Within WC, BaCaN4 in C2 (-1% biaxial strain in the (001) plane) is found to have a density of states N(E) averaged over approximately EF ± 0.2 eV of 0.464 states/eV per atom.
Cs2ZnF5 in P4/mmm (+2% biaxial strain in the (001) plane, other dimensions held) was studied in HSE06 (remark: doubtful: the average over energy may be far from the value at the Fermi level itself, and can even change the other way), where its density of states N(E) averaged over approximately EF ± 0.2 eV equals 0.716 states/eV per atom.
Co₂Zn₂Ge in P3̄m1 was studied in optB88-vdW, where its density of states N(E) averaged over approximately EF ± 0.2 eV equals 0.659 states/eV per atom.
BaMgGaSn₂ in I4̄m2 was studied in SCAN+rVV10, where its density of states N(E) averaged over approximately EF ± 0.2 eV equals 0.406 states/eV per atom.
Au₂InSn in Pm was studied in HLE17, where its density of states N(E) averaged over approximately EF ± 0.2 eV equals 0.373 states/eV per atom and its average Fermi velocity equals 9.389 10⁵ m/s.
Within LDA, PtNiCu₂ in I4/mmm is found to have a density of states N(E) averaged over approximately EF ± 0.2 eV of 1.224 states/eV per atom and a ΔE (vs. P4/mmm phase) of 5.40 meV per atom.
Within GGA-PBEsol, AuPd₃ in Pmm2 is found to have a density of states N(E) averaged over approximately EF ± 0.2 eV of 1.720 states/eV per atom, an average Fermi velocity of 2.130 10⁵ m/s, a direction-averaged ωp of 4.901 eV and a ρ0λ averaged over transport directions of 6.591 10⁻¹⁶ Ω m².
TiAu₂ in I4/mmm ((100) biaxial strain, ε = -1.2%) was studied in GGA-PBEsol, where its density of states N(E) averaged over approximately EF ± 0.2 eV equals 0.604 states/eV per atom, its average Fermi velocity equals 1.955 10⁵ m/s, its spin polarisation of the electronic states near the Fermi level equals 27.05 %, its maximum spin magnetic moment on a single atom equals 0.210 μ_B, its strain-induced change in total energy equals 1.351 meV per atom and its ⟨σ∥⟩ (tension positive) equals -1.254 GPa.
WPt₂Al in P4/mmm (at the lattice parameters of WRh₂Al) was studied in r²SCAN, where its density of states N(E) averaged over approximately EF ± 0.2 eV equals 0.664 states/eV per atom and its average Fermi velocity equals 4.168 10⁵ m/s.
Within BEEF-vdW, In₄Co in I4/mmm is found to have a density of states N(E) averaged over approximately EF ± 0.2 eV of 0.719 states/eV per atom.
Within SCAN, Ir3ZnGa2 in P4/mmm is found to have a density of states N(E) averaged over approximately EF ± 0.2 eV of 0.155 states/eV per atom.
TaIr in Cmmm (at the lattice parameters of VIr) was studied in TASK, where its density of states N(E) averaged over approximately EF ± 0.2 eV equals 0.567 states/eV per atom and its average Fermi velocity equals 4.491 10⁵ m/s.
Sn₂GePb₅ in Pm ((001) biaxial strain, ε = +4.5%) was studied in HSE06, where its density of states N(E) averaged over approximately EF ± 0.2 eV equals 0.174 states/eV per atom, its strain-induced change in total energy equals 31.49 meV per atom and its ⟨σ∥⟩ (tension positive) equals 2.756 GPa.
Lu₂Mg in P6₃/mmc was studied in HSE06, where its density of states N(E) averaged over approximately EF ± 0.2 eV equals 0.771 states/eV per atom, its polycrystalline shear modulus in the Voigt-Reuss-Hill approximation equals 30.36 GPa, its polycrystalline Young's modulus (Hill) equals 73.72 GPa, its c11 equals 82.17 GPa, its c12 equals 24.20 GPa and its c13 equals 18.85 GPa.
Within HISS, Rh₂AuAl in P4/mmm is found to have a density of states N(E) averaged over approximately EF ± 0.2 eV of 0.649 states/eV per atom and an average Fermi velocity of 4.136 10⁵ m/s.
V₅Ni in Cmmm was studied in HSE06, where its density of states N(E) averaged over approximately EF ± 0.2 eV equals 0.802 states/eV per atom.